YScSnSe4 (R3m, rhombohedral); r2SCAN+rVV10; G: 19 GPa; Young's modulus: 48 GPa
CuMgTiO4 (Imma); r2SCAN+U; G: 61 GPa; Young's modulus: 162 GPa